Simulation summary

When P$_4$Sr$_3$Zn$_2$ [C2/m] is calculated with LDA (remark: doubtful: it includes the strain energy of another functional's geometry), the E$_f$ is -0.91 eV/atom. We ran PET-MAD-S 1.6 (machine-learned potential) on Al$_4$CdSb$_4$Se [R3m] and found that its E$_f$ is -0.37 eV/atom. We ran rVV10 on AgCo$_2$Ru$_2$ [I4mm] (remark: doubtful: it includes the strain energy of another functional's geometry) and found that its E$_f$ is 0.35 eV/atom. When Mn4N3 [I4/mmm] is calculated with RPA@PBEsol (remark: doubtful: it includes the strain energy of another functional's geometry), the E$_f$ is -0.21 eV/atom. We ran r²SCAN on GePb$_4$S$_2$Se$_3$ [R3m] and found that its E$_f$ is -0.55 eV/atom. When Nb$_6$V$_7$ [R$\bar{3}$m] is calculated with PET-OMat-S (machine-learned potential), the E$_f$ is -0.02 eV/atom. When Ni$_4$Zn$_2$Zr$_3$ [C2/m] is calculated with mBEEF (remark: doubtful: it includes the strain energy of another functional's geometry), the E$_f$ is -0.39 eV/atom. When CoMoTi$_2$ [Fm$\bar{3}$m] is calculated with HSE (remark: doubtful: it includes the strain energy of another functional's geometry), the E$_f$ is -0.14 eV/atom. We ran rev-vdW-DF2 on C$_6$Ge$_2$Pb$_3$Si$_5$ [P3m1] and found that its E$_f$ is 0.54 eV/atom. When Ca$_4$GaNi$_4$ [C2/m] is calculated with LDA (remark: doubtful: it includes the strain energy of another functional's geometry), the E$_f$ is -0.23 eV/atom. When Mn$_4$NbTi$_3$ [Fmmm] is calculated with GGA-PBEsol, the E$_f$ is -0.27 eV/atom. When RuSn$_2$ [Fm$\bar{3}$m] is calculated with r²SCAN, the E$_f$ is -0.03 eV/atom. We ran MACE-MPA-0 (machine-learned potential) on LiNi$_4$Sb$_2$ [R$\bar{3}$m] and found that its E$_f$ is -0.20 eV/atom. We ran r²SCAN on F$_6$SrV [Fm$\bar{3}$m] and found that its E$_f$ is -3.53 eV/atom. When HfPtS$_8$Zr$_2$ [P2/m] is calculated with SCAN (remark: doubtful: it includes the strain energy of another functional's geometry), the E$_f$ is -1.44 eV/atom. When Cd$_4$MgSe$_8$Zn$_3$ [P3m1] is calculated with PET-MAD-S 1.6 (machine-learned potential), the E$_f$ is -0.87 eV/atom. We ran GGA-PBEsol on Hf3Zr2TiCu6 [Cmm2] and found that its E$_f$ is -0.14 eV/atom. When YIn3Ge4O14 [R-3m] is calculated with HSE, the E$_f$ is -1.98 eV/atom. We ran r2SCAN-L on Cu$_7$Tl [Fm$\bar{3}$m] and found that its E$_f$ is 0.18 eV/atom. We ran mBEEF on AgAuCu$_6$In$_4$ [P3m1] and found that its E$_f$ is 0.01 eV/atom. We ran PET-OMat-S (machine-learned potential) on AsBiCo$_2$S$_2$ [P2$_1$] and found that its E$_f$ is -0.27 eV/atom. When As$_3$GeHf$_2$ [P$\bar{4}$m2] is calculated with r2SCAN+rVV10, the E$_f$ is -0.82 eV/atom. We ran GGA-PBEsol on Au$_4$Sc$_4$SeTe$_7$ [R3m] and found that its E$_f$ is -0.59 eV/atom. When BaKSb [F$\bar{4}$3m] is calculated with PET-MAD-S 1.6+D3(BJ) (machine-learned potential), the E$_f$ is -1.01 eV/atom.